Calculated properties

## amorphous In-Ga-Zn oxide (In:Ga:Zn = 2:3:1), O atom (bonded to 3 Ga; 3.09 Å from the defect) at an O vacancy (charge 0; the missing O was bonded to 1 In and 2 Ga; nearest metals Ga at 1.6 Å, Ga at 1.6 Å, In at 2.3 Å, Ga at 3.5 Å and Ga at 3.8 Å)
DFT-r2SCAN results
remark: such values missed their lab check; a learned potential made the glass
¹⁷O quadrupolar coupling constant C_Q: 5.75 MHz
EFG tensor asymmetry: 0.10

## a-GaZnO (Ga:Zn = 1:2), O atom (bonded to 1 Ga and 3 Zn; 2.51 Å from the defect) at an O vacancy (charge 0; the missing O was bonded to 1 Ga and 3 Zn; nearest metals Zn at 1.4 Å, Ga at 1.7 Å, Zn at 1.9 Å, Zn at 2.4 Å and Zn at 3.4 Å)
DFT-r2SCAN results
remark: such values missed their lab check; a learned potential made the glass; the sign means little, as η is near 1
¹⁷O quadrupolar coupling constant C_Q: -2.15 MHz
EFG tensor asymmetry: 0.92

## a-InZnO (In:Zn = 2:1), O atom (bonded to 3 In at 2.05 to 2.15 Å), quenched sample no. 6, free of defects
r²SCAN with semicore states results
remark: such values missed their lab check; a learned potential made the glass
¹⁷O quadrupolar coupling constant C_Q: 3.17 MHz

## a-InZnO (In:Zn = 1:2), O atom (bonded to 4 Zn at 1.90 to 2.00 Å), quenched sample no. 7, free of defects
r²SCAN with semicore states results
remark: such values missed their lab check; a learned potential made the glass; the sign means little, as η is near 1
¹⁷O quadrupolar coupling constant C_Q: -1.39 MHz

## amorphous In-Ga-Zn-O (In:Ga:Zn = 2:1:2), O atom (bonded to 1 In, 1 Ga and 1 Zn at 1.83 to 2.25 Å), quenched sample no. 7, free of defects
LAK on r²SCAN geometries results
remark: such values missed their lab check; a learned potential made the glass
¹⁷O quadrupolar coupling constant C_Q: 5.37 MHz

## amorphous In-Ga-Zn-O (In:Ga:Zn = 1:4:1), O atom (bonded to 2 Ga and 1 Zn; 2.90 Å from the defect) at an O vacancy holding two H (charge 0; as two H on metals; the missing O was bonded to 1 In, 1 Ga and 1 Zn; nearest metals Ga at 1.7 Å, Zn at 2.1 Å, In at 2.3 Å, Ga at 3.3 Å and Ga at 3.7 Å)
LAK on r²SCAN geometries results
remark: such values missed their lab check; a learned potential made the glass
¹⁷O quadrupolar coupling constant C_Q: 6.13 MHz

## amorphous In-Ga-Zn oxide (In:Ga:Zn = 3:1:1), O atom (bonded to 2 In and 1 Zn at 1.89 to 2.12 Å), defect-free, quenched sample 5
r²SCAN with semicore states results
remark: such values missed their lab check; a learned potential made the glass; the sign means little, as η is near 1
¹⁷O quadrupolar coupling constant C_Q: -5.17 MHz

## a-GaZnO (Ga:Zn = 2:1), O atom (bonded to 2 Ga and 1 Zn; 2.85 Å from the defect) at an O vacancy (charge 0; the missing O was bonded to 2 Ga and 1 Zn; nearest metals Ga at 1.4 Å, Ga at 1.6 Å, Zn at 2.4 Å, Ga at 3.1 Å and Ga at 3.3 Å)
HSE06 on r²SCAN geometries results
remark: such values missed their lab check; a learned potential made the glass
¹⁷O quadrupolar coupling constant C_Q: 5.45 MHz